ordered MgSn$_{0.5}$Ge$_{0.5}$As$_{1.5}$P$_{0.5}$ (P1) was studied in r²SCAN, where its density ρ equals 4.042 g/cm^3, its mean nearest-neighbour distance equals 2.454 Å, its a-axis length equals 5.953 Å, its b lattice parameter equals 5.991 Å, its c-axis lattice parameter equals 7.082 Å and its mean P–neighbor distance (4 nearest neighbors) equals 2.495 Å.

Sn$_{3}$Se$_{2}$I$_{2}$ (C2/m) was studied in rVV10, where its conduction-band effective mass equals 0.24 m0.

ReNi5 (P-62m) was studied in PET-OMat-S (machine-learned potential), where its average volume per atom equals 11.4 Å³ per atom.

Sr5CaGe2O2 (I4/mmm) was studied in r2SCAN+rVV10, where its average volume per atom equals 24.5 Å³ per atom.

Sn$_{5}$Pb$_{3}$O$_{12}$ (P1) was studied in PBEsol, where its conduction-band effective mass equals 1.15 m0.

Within PBEsol, Mn$_{2}$B (I4/mcm) (at 8 gigapascals) (remark: without LO-TO splitting) is found to have a highest phonon wavenumber at q = 0 (without LO–TO splitting) of 660 1/cm.

CsKOsO$_{4}$ (I-4) was studied in LDA, where its mean high-frequency relative permittivity equals 2.529 and its isotropically averaged refractive index n(λ → ∞) equals 1.590.

K$_{2}$Mg$_{2}$Si$_{2}$O$_{7}$ (P-31m) was studied in LAK, where its calculated min. direct gap equals 6.309 eV.

Within r2SCAN+SOC, In$_{5}$P$_{2}$N$_{2}$Sb (Cm) is found to have a mean density of states in a window of roughly ±0.4 eV centred on E$_{F}$ of 0.096 states/eV per atom.

β-ZrSi (Cmcm) was studied in HSE06, where its frequency of the lowest Γ-point optical mode (negative values denote imaginary frequencies) equals 161.5 1/cm.

ordered Cd$_{0.5}$Zn$_{0.5}$Sn$_{0.5}$Ge$_{0.5}$O$_{2}$ (Pm) was studied in HSE06, where its average volume per atom equals 14.9 Å³ per atom.

Within OFR2, Zr$_{3}$O$_{2}$S (P6$_{3}$/mmc) (same cell size and shape as Zr$_{3}$C$_{2}$S) is found to have a mean density of states in a window of roughly ±0.4 eV centred on E$_{F}$ of 0.574 states/eV per atom.

ordered In$_{0.5}$Ga$_{0.25}$Al$_{0.25}$P (I-42m) was studied in PET-MAD-S 1.6 (machine-learned potential), where its average volume per atom equals 22.9 Å³ per atom.

In2Ga4NP4As (P1) was studied in PBEsol, where its Hill-averaged shear modulus G$_{H}$ equals 45.24 GPa, its VRH Young's modulus equals 115.0 GPa, its highest zone-center phonon frequency of the computed cell equals 536.7 1/cm, its formation energy referenced to the R3 phases of In$_{6}$NP$_{4}$As and Ga$_{6}$NP$_{4}$As equals -5.654 meV atom⁻¹, its VRH Poisson's ratio equals 0.271 and its empirically estimated Vickers hardness equals 6.832 GPa.

Within r2SCAN+D3(BJ)-ATM, ordered CdSi$_{0.5}$Ge$_{0.5}$P$_{0.5}$As$_{1.5}$ (P1) is found to have an average volume per atom of 23.6 Å³ per atom.

Within rVV10, W2Se3Te (P-6m2) is found to have a frequency of the lowest Γ-point optical mode (negative values denote imaginary frequencies) of 14.16 1/cm.